BAlPBi (space group #160), P = 4 GPa by PBE+D3(BJ) => mean atomic volume 18.0 A^3/atom
Ti2CN (space group #166), +1.6% [0001] uniaxial strain by GFN1-xTB (tight binding) => mean atomic volume 9.6 A^3/atom